r2SCAN+rVV10 run on Y,V co-doped antipolar orthorhombic Pbca ZrO2 with 3.12% Y and 3.12% V on the cation sites, stress-free, one quasi-random Zr30YVO64 cell finished: ECN(O) = 3.4, d_mean(O), bond length = 2.136 Å
r2SCAN molecular dynamics run on molybdenum (100) (clean starting surface, added chlorine coverage 2.5 nm⁻²), recoil ejection of MoCl from the surface, kick along the outward normal to the group MoCl as a whole with ligands that it shared with its neighbours, which has 9 Mo-Mo and 1 Cl-Mo bonds to the surface and whose Mo lies 2.12 Å below the highest atom, 0.79 nm² cell at 0 K, one trajectory after a recoil of 8.093 eV finished: backward pull on the MoCl unit 15.98 fs into the trajectory = 3.91 eV/Å, backward pull on the MoCl unit 33.83 fs into the trajectory = 3.00 eV/Å, backward pull on the MoCl unit 54.13 fs into the trajectory = 2.25 eV/Å, backward pull on the MoCl unit 77.26 fs into the trajectory = 1.75 eV/Å, backward pull on the MoCl unit 102.59 fs into the trajectory = 1.43 eV/Å, backward pull on the MoCl unit 137.41 fs into the trajectory = 1.06 eV/Å
ωB97X-D3(BJ) run on oxidative addition RhCl(PF3)(g) + CH3OH(g) → RhH(CH3O)Cl(PF3)(g) finished: ΔS‡(298 K, 1 bar) relative to separated reactants on the singlet surface = -174.1 J/(mol K), ΔZPVE from the separated reactants to the singlet TS = -7.1 kJ/mol
r2SCAN run on O vacancy with added H near the amorphous HfO2/amorphous In2O3 interface, 2.0 Å into the amorphous HfO2 from interface 1 (remark: one site in one model; includes a wider rearrangement of the stack; a lower structure may be missing; the passivant doesn't stay bonded at the defect; binding against interstitial H probably comes from the glass's unlike sites, not an attraction; not checked against measurements) finished: binding energy (positive if bound) relative to interstitial H 5.4 Å into the amorphous HfO2, Fermi level at mid-gap of amorphous In2O3 = 0.42 eV
B2GP-PLYP-D3(BJ)//ωB97X-D3(BJ) run on gas-phase dissociative ionization e⁻ + SeH(NEt2) → Se(NEt2) + H⁺ + 2 e⁻ (remark: not checked against measurements) finished: thermochemical reaction threshold ΔE(0 K) = 16.16 eV
r2SCAN run on InGaZnO4 [P2/m, No. 10], zinc–nitrogen defect pair (Zn_Ga–N_O), with its cations ordered, on the O site with 2 Ga + 2 Zn neighbours at a mean 1.99 Å, net spin 2 μB at charge 0 and 1 μB at charge -1, in a metastable form at charge -1 (remark: one charge is never the lowest (negative U); the pair isn't bound at some charges; such values missed their lab check) finished: ΔE_rel at q = 0, initial geometry q = -1 = 0.52 eV, Huang–Rhys factor in charge state 0, starting from the geometry of charge state -1 = 12, effective mode energy in charge state 0, one-dimensional 0/-1 configuration coordinate = 30 meV, ΔE_rel at q = -1, initial geometry q = 0 = 0.60 eV, Huang–Rhys factor in charge state -1, starting from the geometry of charge state 0 = 14, effective mode energy in charge state -1, one-dimensional 0/-1 configuration coordinate = 32 meV
r2SCAN on HSE06 geometries run on rutile SnO2, zinc–antimony defect pair (Zn_Sn–Sb_Sn), charge 0, spin 1/2, about Cs symmetry, nucleus: Sn with 6 O at 2.02 to 2.10 Å, 4.8 Å from the atom with the most spin, mean of 2 alike (remark: the isotropic part lacks core polarization) finished: isotropic ¹¹⁹Sn hyperfine coupling constant A_iso = 28.6 MHz, anisotropic ¹¹⁹Sn hyperfine coupling constant b (A∥ = a + 2b) = -0.66 MHz
r2SCAN+rVV10//rev-vdW-DF2 run on reaction 6 W(s) + chd(g) → 6 WC(s) + 4 H2(g), chd: 1,3-cyclohexadiene (remark: not checked against measurements) finished: reaction energy (electronic) = -2.88 eV, Gibbs reaction energy at 200 °C, all gases at 1 bar each = -5.15 eV, Gibbs reaction energy at 300 °C, all gases at 1 bar each = -5.43 eV, Gibbs reaction energy at 400 °C, all gases at 1 bar each = -5.71 eV
RPBE run on Cl at the Σ5 symmetric tilt grain boundary with [001] tilt axis and (210) GB plane in bcc W, one solute atom per 0.90 nm² (remark: only its sign in r2SCAN was checked against measurements; the fracture surfaces are metastable) finished: Rice-Wang change in work of separation per solute atom, solute at its most stable site on either fracture surface (negative if embrittling) = -4.68 eV
HSE06 run on theta-Al2O3 [C2/m], N on O's site, on the O site with 3 Al neighbours at a mean 1.83 Å, net spin 0 μB at charge +3 and 1 μB at charge +2 (remark: it has rearranged away from the named sites; the same atoms are lower as another defect; a lower electronic state was found; such values missed their lab check) finished: ΔE_rel at q = +3, initial geometry q = +2 = 1.88 eV, ΔE_rel at q = +2, initial geometry q = +3 = 5.20 eV
r2SCAN on HSE06 geometries run on HfSiO4 [I4_1/amd, No. 141], vacancy–boron defect pair (V_O–B_Si), charge 0, spin 1/2, about Cs symmetry, nucleus: Hf with 7 O at 2.10 to 2.29 Å, 3.61 Å from the atom with the most spin (remark: hardly checked against measurements for such a metal; the orbital term is left out, and may be large; the isotropic part lacks core polarization) finished: A_iso(¹⁷⁷Hf) = 68.0 MHz, axial part (A∥ − A_iso)/2 of the ¹⁷⁷Hf hyperfine tensor = 8.20 MHz
r2SCAN-D4/SMD//B3LYP-D4 run on aqueous cleavage of the Si-Si bond of SiH(OSiH3)(SiH3)-SiH3 (a cluster model of silicon's native oxide) by water (helped by NH3), 3 further explicit waters, etchant at 1 mol/L, associative path (remark: this method missed its lab check; the change with temperature is unreliable) finished: decadic logarithm of the Eyring–Polanyi rate per bond in s⁻¹ at 80 °C with etchant at 1 mol dm⁻³ = 3.7
HSE06+D3(BJ)//r2SCAN+rVV10 run on Re_6 cluster adsorbed on a freestanding MoS2 monolayer with a top-side S vacancy concentration of 1/16, lowest form found, unreacted with the surface (remark: the same calculation in r2SCAN+rVV10 missed its lab check; each separated part has a vacancy of its own; rests on an intact structure that is metastable against reacting with the surface) finished: binding energy relative to separate adsorbed clusters of 4 and 2 atoms (positive if bound) = 1.41 eV
r2SCAN on HSE06 geometries run on 4H-SiC [P63mc], Ru on Si's site, 4H polytype, charge -1, spin 1/2, on the hexagonal site of Si, about Cs symmetry, nucleus: Ru with 4 C at 2.00 to 2.07 Å, part of the defect and with the most spin (remark: not checked against measurements) finished: e²Qq/h for ¹⁰¹Ru = -219 MHz
r2SCAN on r2SCAN+rVV10 geometries run on amorphous phase of Nb2O5, reaction Nb-O + H2 → Nb-H + H-O of one molecule with one Nb-O bond, at the bond with the lowest transition state found (remark: barely checked against measurements; a learned potential made the glass; probably about 0.2 eV too low, to judge by coupled cluster on molecules; the search is unsure in glasses with a metal; reducing the cations instead may be far more favourable; the attacked bond doesn't fully break) finished: activation energy relative to the molecule's lowest-energy state next to the bond = 0.68 eV
r2SCAN run on In-Ga-Zn oxide (amorphous, 3:2:1 metal atomic ratio), O atom (bonded to 2 In, 1 Ga and 1 Zn; 3.24 Å from the defect) at an O vacancy (charge 0; the missing O was bonded to 1 In and 2 Ga; nearest metals Ga at 1.5 Å, Ga at 1.7 Å, In at 2.7 Å, Ga at 3.3 Å and Zn at 3.6 Å) (remark: such values missed their lab check; a learned potential made the glass; the sign means little, as η is near 1) finished: NQCC C_Q for ¹⁷O = 2.68 MHz, EFG tensor asymmetry = 0.98
PBE0-D3(BJ)//ωB97X-D3(BJ) run on the gas-phase dissociative ionization e⁻ + Pd(OH)(Me-amd) → Pd(OH) + Me-amd⁺ (rearranged) + 2 e⁻, Me-amd: N,N'-dimethylacetamidinato (remark: not checked against measurements) finished: thermochemical reaction threshold ΔE(0 K) = 10.91 eV
TASK run on Ga at the Si site near the Si3N4-on-Al0.25Ga0.75N polar-face interfaces, 5.6 Å into the amorphous Si3N4 from interface 1, the metal face, (0001), of Al0.25Ga0.75N against Si3N4, at a site bonded to 4 N (remark: one site in one model; the glass itself may hold the carrier; includes a wider rearrangement of the stack; involves a charge at which the stack's own anions bond to each other; the same calculation in HSE06 missed its lab check) finished: energy of the +1/0 transition level relative to the valence-band edge of Al0.25Ga0.75N = 0.93 eV
HISS run on Si, nitrogen–bismuth defect pair (N_i–Bi_Si), net spin 0 μB at charge +2 and 1 μB at charge +1 finished: generalised configuration coordinate offset ΔQ between the +2 and +1 charge states = 1.72 amu^½ Å, maximum atomic displacement between charge states +2 and +1 = 0.21 Å
r2SCAN run on bixbyite Y2O3, interstitial silicon diffusion, path: the lowest for long-range travel, charge 0 (remark: a rival form or path lies close; not checked against measurements) finished: minimum eigenvalue of ΔPij = Pij(saddle) − ⟨Pij(ground state)⟩, averaged over orientations, P being the elastic dipole tensor (positive for expansion) = -4.5 eV, middle eigenvalue of ΔP = P_saddle − ⟨P_ground state⟩, with ⟨ ⟩ the average over orientations (positive for lattice expansion) = 1.7 eV, largest principal value of the saddle-point elastic dipole tensor relative to the orientationally averaged ground-state dipole tensor (positive for lattice expansion) = 6.6 eV
binary-encounter-Bethe (BEB) theory on G0W0 levels//ωB97X-D3(BJ) run on gaseous W(tBu)F5, name: (tert-butyl)pentafluorotungsten (remark: not checked against measurements) finished: electron-impact ionization rate constant (Maxwellian EEDF, Te = 2 eV) = 1.7e-16 m³/s, electron-impact ionization rate constant (Maxwellian EEDF, Te = 3 eV) = 1.9e-15 m³/s, electron-impact ionization rate constant (Maxwellian EEDF, Te = 5 eV) = 1.7e-14 m³/s, electron-impact ionization rate constant (Maxwellian EEDF, Te = 10 eV) = 1.1e-13 m³/s
BEEF-vdW on rev-vdW-DF2 geometries run on bare (111)-oriented platinum surface, ordered monolayer of the amine C18H39N (R-NH2 → RNH2*, R = octadecyl), 3.75 molecules per nm², 1 per cell (remark: this kind of calculation missed its lab check; such changes were mostly too negative) finished: work-function modification Δϕ due to the coating = -3.09 eV
ωB97M-V//r2SCAN+rVV10 run on HCOOH adsorbate on a hydroxylated In2O3(111) surface (bixbyite structure) with a bridging OH coverage of 3.4 per nm², coverage 0.56 per nm², intact (remark: not checked against measurements; at best metastable, as a reacted form is lower in r2SCAN+rVV10) finished: adsorption energy E_ads (negative = exothermic) = -1.24 eV
RPBE on rescaled r2SCAN geometries run on TiSi2 [Fddd, No. 70], isolated 1.07 nm thick (001) slab, with a the shortest axis and c the longest, 5 atomic layers, with 5.1 Cl atoms/nm² adsorbed in an ordered layer on the top face, 300 K, current along [100] (remark: not checked against measurements) finished: ballistic conductance per unit width for a Fermi level shift of -0.2 eV = 6.82 G₀/nm, ballistic conductance per unit width for a Fermi level shift of -0.1 eV = 6.16 G₀/nm, ballistic conductance per unit width for a Fermi level shift of +0.1 eV = 5.84 G₀/nm, ballistic conductance per unit width for a Fermi level shift of +0.2 eV = 6.91 G₀/nm
r2SCAN run on In-Ga-Zn oxide (amorphous, 2:1:2 metal atomic ratio), O atom (bonded to 1 In and 3 Zn; 3.55 Å from the defect) at two interstitial H from a split H2 (charge 0; as one H on metal and a hydroxyl; the metals nearest to either H are Zn at 1.6 Å, In at 2.7 Å, In at 2.8 Å, Zn at 2.8 Å and In at 3.1 Å) (remark: not checked against measurements; a learned potential made the glass; with the core hole its sign may differ) finished: initial-state oxygen 1s core-electron binding energy minus its mean value in the film without defects = -0.08 eV, initial-state O 1s core-level shift (CLS) from the same atom's binding energy in the pristine structure = 0.07 eV
harmonic transition-state theory on optB88-vdW//rev-vdW-DF2 run on AlCl3* → AlCl2* + Cl*, Al/Ni-terminated NiAl(110), 3.0 Me-amd nm⁻² precoverage, 1.64 nm² cell, Me-amd: N,N'-dimethylacetamidinate (remark: the same calculation in rev-vdW-DF2 missed its lab check on clean surfaces' barriers; may be too fast, as any rise to the separated fragments isn't counted) finished: log10 k_fwd (s⁻¹) at 200 °C = 10.5, log10 k_fwd (s⁻¹) at 300 °C = 10.9, log10 k_fwd (s⁻¹) at 400 °C = 11.1
harmonic transition-state theory on r2SCAN+rVV10//rev-vdW-DF2 run on reaction Rh(acac)(cod)* → Rh(cyclo[CH2CH2CHCHCH2CHCHCH])(acac)* + H* on Rh(111) precovered with 5.7 NH per nm², 1.57 nm² cell, acac: acetylacetonate, cod: 1,5-cyclooctadiene (remark: the same calculation in rev-vdW-DF2 missed its lab check on clean surfaces' barriers; any barrier to entering the layer is left out; the slab's lower magnetic state isn't used; may be too fast, as any rise to the separated fragments isn't counted) finished: log10 of the reactive sticking probability at 300 °C, assuming no blocking by the layer = -2.3
binary-encounter-Bethe (BEB) theory on G0W0 levels//ωB97X-D3(BJ) run on gaseous Pd(MeCp)(allyl), name: (allyl)(methylcyclopentadienyl)palladium (remark: not checked against measurements) finished: total electron-impact ionization cross section Q_ion(50 eV) = 29.6 Å², total electron-impact ionization cross section Q_ion(70 eV) = 31.0 Å², total electron-impact ionization cross section Q_ion(100 eV) = 30.0 Å², total electron-impact ionization cross section Q_ion(200 eV) = 23.8 Å², total electron-impact ionization cross section Q_ion(500 eV) = 14.0 Å², total electron-impact ionization cross section Q_ion(1000 eV) = 8.49 Å²
BEEF-vdW on rev-vdW-DF2 geometries run on unpassivated (010) face of β-Ga2O3, ordered monolayer of C6H6O (R-OH → RO* + H*, R = phenyl, H* on a surface anion), 2.91 molecules per nm², 2 per cell (remark: not checked against measurements; the uncoated surface has a lower, rebuilt form) finished: per-molecule reaction energy ΔEr (from the uncoated surface and gaseous reactant, ΔEr < 0 favorable) = -1.77 eV
r2SCAN with HSE06 band edges run on Si2CN4 [Aea2], interstitial Cr, with chemical potentials relative to the elements of -1.75 eV for Cr (remark: a lower state may be missing; the host itself is unstable; the chemical potentials are unsure; not checked against measurements) finished: formation energy E_f of the defect with charge +1 for a Fermi level at the top of the valence band = 0.97 eV, formation energy E_f of the defect with charge 0 for a Fermi level at the top of the valence band = 3.96 eV, formation energy E_f of the defect with charge -1 for a Fermi level at the top of the valence band = 7.73 eV, formation energy E_f of the defect with charge -2 for a Fermi level at the top of the valence band = 12.27 eV, ΔHf (EF = E_VBM + Eg/2) = 3.86 eV
HSE06 (partly with r2SCAN force constants) + T-matrix and Boltzmann transport run on ZnTe, substitutional oxygen on the tellurium site (O_Te), neutral, O relaxed off the site, 1e20 defects/cm³ (remark: the same calculation in r2SCAN missed its lab check) finished: κL (300 K, boundary MFP 20 nm) = 2.16 W/(m·K), κL (300 K, boundary MFP 100 nm) = 3.79 W/(m·K), κL (300 K, boundary MFP 1000 nm) = 6.22 W/(m·K)
r2SCAN with half a core hole run on amorphous Ga-Zn-O with Ga:Zn = 2:1, O atom (of a hydroxyl; neighbours Ga at 1.93 Å (which has 5 O), Zn at 2.08 Å (5 O), Zn at 2.16 Å (5 O); H at 0.973 Å; 0.97 Å from the defect) at interstitial H (charge +1; as a hydroxyl; nearest metals Zn at 2.4 Å, Ga at 2.4 Å, Ga at 2.5 Å, Zn at 2.6 Å and Ga at 2.7 Å), 1 eV broadening, energy scale calibrated to ZnO's measured peak (remark: such values missed their lab check; a learned potential made the glass) finished: O K-edge absorption onset at a cross section of 0.25 Mb = 534.58 eV, center of gravity of the O K-edge absorption from 528 to 548 eV = 540.16 eV, O K-edge XAS peak position (1st of 2 peaks) = 538.3 eV, energy of the 2nd of 2 peaks in the O K-edge XANES = 540.5 eV